Computed values

When Zn_Al in Zr2V3Al (R-3m) (1 in 4) is calculated with GAM, the density of electronic states g(E) within roughly 0.4 eV on either side of the Fermi level is 1.597 states/eV per atom.
When the CoCu2Al4 (110) surface (C2/m) (7.9 Å film) is calculated with r2SCAN+rVV10, the workfunction is 4.37 eV.
We ran DFT-r2SCAN on the NiCu5 (11-20) surface (P-3m1) (7.5 Å film) and found that its density of electronic states g(E) within roughly 0.2 eV on either side of the Fermi level is 0.438 states/eV per atom, its near-E_F spin polarization is -18.45 % and its largest atomic spin magnetic moment is 0.632 Bohr magnetons.
We ran HISS on the (001) surface of CoTi2S4 (C2/m) (5.1 Å film) (remark: doubtful: it includes the strain energy of another functional's geometry) and found that its surface energy is 1.53 J/m².
When Tl2ZrBr6 (C2/m) is calculated with TM, the m_e* is 1.59 m_e.
We ran DFT-r2SCAN on Pb_Sb in a sheet of antimony(III) telluride (Sb2Te3) (25% Pb) and found that its workfunction is 5.21 eV.
When the wolframite-type gallium tantalate (001) surface (9.9 Å film) is calculated with DFT-HSE06, the surface energy is 1.44 J/m².
We ran DFT-PBEsol on the InBP2 (11-20) surface (P3m1) (9.0 Å film) and found that its conduction band minimum below the vacuum level is 4.30 eV.
We ran HSEsol on a neutral Se vacancy (4-fold site) in a sheet of YHSe2 (32-atom cell) and found that its calculated maximum gap around the Fermi energy is 1.962 eV, its calculated energy of the lowest unoccupied state relative to the highest occupied state is 0.746 eV, its total magnetic moment per cell is 0.000 Bohr magnetons and its largest atomic spin magnetic moment is 0.103 Bohr magnetons.
When Ga_Cd in CdZn4O5 (I-4m2) (1 in 5) is calculated with DFT-HSE06 (remark: doubtful: it includes the strain energy of another functional's geometry), the substitution energy E_sub is -1.64 eV.
We ran DFT-r2SCAN on the Sr2Pt2Pd2P3 (100) surface (I-4m2) (6.3 Å film) and found that its mean NN distance is 2.514 Å, its vertical distance between the film's topmost and bottommost nuclei is 4.628 Å and its min. internuclear distance is 2.253 Å.
When C_N (next to 3 Ga and 3 Sc) in Sc3InGa2N6 (Pm) (1 in 12) is calculated with WC, the calculated maximum gap around the Fermi energy is 0.460 eV and the calculated energy of the lowest unoccupied state relative to the highest occupied state is 0.000 eV.
When Br_S (site 1 of 2) in a sheet of Zr3S5Te (1 in 20) is calculated with DFT-r2SCAN (remark: doubtful), the workfunction is 4.96 eV.
When the (0001) surface of MnPt3 (P63/mmc) (9.0 Å film) is calculated with DFT-HSE06, the net magnetic moment μ is 1.33 μ_B/atom.
When Rh3CoGa4 (P4/mmm) is calculated with PET-OMat-S (machine-learned potential), the min. optical phonon freq. at Γ (imag. as negative) is 64.39 cm^-1.
When ErAu4 (I4/m) is calculated with DFT-r2SCAN, the heat of formation is -0.69 eV per atom.
When the (010) surface of GdSi (Pnma) (7.7 Å film) is calculated with HISS, the net magnetic moment μ is 3.77 μ_B/atom.
We ran DFT-HSE06 on a (11-20) surface slab of PdSnSe2 (about 8 Å thick (on the ordered crystal's own axes), with Fe for the outermost Sn) and found that its workfunction is 5.47 eV.
We ran DFT-r2SCAN on the (010) surface of Rb2CuVS4 (Fddd) (9.9 Å film) and found that its conduction band minimum below the vacuum level is 3.92 eV.
When a sheet of Sb6SeTe8 (C2/m) (2 layers) is calculated with PBEsol+D3(BJ), the conduction band minimum below the vacuum level is 4.46 eV.
We ran DFT-r2SCAN on Sb substituting for Sn (site 2 of 5) in SiSn (R3m) (20% Sb) and found that its a is 4.325 Å, its lattice parameter c is 51.10 Å, its doped-site bond distance d_avg, averaged over the 4 nearest neighbours is 2.607 Å and its atomic volume change ΔΩ/Ω_0 is 1.549 %.
We ran DFT-PBEsol on the (110) surface of Ni3B (I-4) (11.8 Å film) and found that its density of electronic states g(E) within roughly 0.2 eV on either side of the Fermi level is 0.803 states/eV per atom.
When Vac_Ni[0] (site 2 of 4) in Ti2Ni9Sb (P4/mmm) (48-atom cell, from the pure elements) is calculated with DFT-HSE06 (remark: doubtful: it includes the strain energy of another functional's geometry), the formation energy is 2.06 eV.
We ran DFT (LDA) on Zr2SiGeO8 (I-4m2) and found that its excess enthalpy over a mechanical mixture of I41/amd ZrSiO4 and I41/amd ZrGeO4 is 8.557 meV/atom.